DFT results

- rhombohedral YInN2 (R-3m), neutral vacant Y site, supercell size: 28 atoms: PBEsol mean outward shift of the defect site's first shell of neighbours 0.160 Å, largest shift of a host atom 0.162 Å
- GaAlN2, (100) film, about 10 Å thick ({11-20} on the underlying hexagonal axes): HSE06@PBE calculated band gap 3.59 eV
- GeS2 (P3221), (10-10) surface, 11.5 Å film: HSE06 ionization energy 6.86 eV
- AlInGa2Zn2O8 (Pm): PBE0@PBE calculated band gap 4.32 eV
- rhombohedral Al2NP (R3m): rSCAN calculated band gap 0.00 eV
- orthorhombic ordered Sn0.5Si0.5O2 (Cmmm), (010)-oriented surface, 9.7 Å thin film: rev-vdW-DF2 (remark: doubtful: it includes the strain energy of another functional's geometry) surface energy 1.52 J/m2
- CrAsSe4 (P2/m), sheet, 1 layer: LDA density of states within about 0.2 eV of the Fermi level 0.511 states/eV per atom, spin polarisation near the Fermi level 30.09 %, largest spin moment on one atom 2.249 μB
- Cu, (001)-oriented surface, 5.4 Å thin film: PBE (remark: doubtful: it includes the strain energy of another functional's geometry) surface energy 1.48 J/m2; vs experiment: Cu (Fm-3m): mean surface energy = 1.67 J/m² (solid-vapour, used for boundary data at 1065 C)
- triclinic Ga4Al2AsP5 (P1): PBEsol hole mass (harmonic mean over directions) 0.294 m_e, energy of mixing from Ga2AlP3 and Ga2AlAs3 in the Cc structure 4.686 meV/atom
- 1T-HfS2 (P-3m1), sheet, 2 layers: PBE+D3(BJ) cleavage energy 0.41 J/m2
- hexagonal TaNbS2Se2 (P-6m2), neutral vacant Se site, 24-atom cell, μ_i = μ_i(pure element): PBEsol (remark: doubtful: it includes the strain energy of another functional's geometry) formation energy 2.25 eV
- monoclinic ordered Cd0.25Zn0.75O (Cm): PBEsol formation energy -1.34 eV/atom